Calculated properties

In experiments on GaSb (cubic, F-43m), the electron affinity is 4.06 eV (300 K). We ran LDA on the (11-20) facet of 2H-gallium antimonide (6.4 Å film) and found that its electron affinity is 4.71 eV.
When the (010) facet of InSc2N3 in Immm, #71 (6.9 Å film) is calculated with PBE, the electron affinity is 2.89 eV.
We ran PBEsol on the (100) surface of Cd5S2Se2Te in I-4m2 (8.6 Å film) and found that its electron affinity is 4.31 eV.
When the (11-20) facet of Ga2PAs in P3m1, #156 (7.8 Å film) is calculated with PBE, the electron affinity is 3.79 eV.
We ran HSE03 on the (11-20) facet of silver bifluoride in R-3m, #166 (7.4 Å film) and found that its electron affinity is 3.60 eV.
We ran PBE on the (11-20) surface of Cd2SSe in R3m (6.4 Å film) and found that its electron affinity is 4.18 eV.
We ran LDA on the (110) facet of CuBS2 in I-42d, #122 (7.1 Å film) and found that its electron affinity is 4.02 eV.
When the (010) facet of Al6As5P in Cm, #8 (12.1 Å film) is calculated with HSE06@PBE, the electron affinity is 4.06 eV.
When the (001) surface of GeSiO4 in P21/c (4.7 Å film) is calculated with LDA, the electron affinity is 3.85 eV.
When the (100) facet of SnMg2SiN4 in I-4, #82 (4.7 Å film) is calculated with PBEsol, the electron affinity is 3.59 eV.
In experiments on BN (cubic, F-43m), the electron affinity is -0.3 eV. We ran HSE06@PBE on the (10-10) facet of w-boron nitride (8.9 Å film) and found that its electron affinity is 1.98 eV.
We ran LDA on the point defect Ge_Mn in a sheet of Bi2MnTe4 (1 in 4) and found that its electron affinity is 4.26 eV.
When the (100) facet of lautite (CuAsS) (5.6 Å film) is calculated with BLYP, the electron affinity is 3.94 eV.
We ran PBEsol on the (10-10) surface of BaCl2 in P-62m (20.7 Å film) and found that its electron affinity is 2.34 eV.
When a freestanding sheet of BiSbI6 is calculated with HSE06, the electron affinity is 3.94 eV.
In the lab, CdTe (zinc blende, F-43m) shows an electron affinity of 4.28 eV (300 K). We ran PBEsol on the (110) facet of zincblende cadmium telluride in F-43m, #216 (4.6 Å film) and found that its electron affinity is 3.38 eV.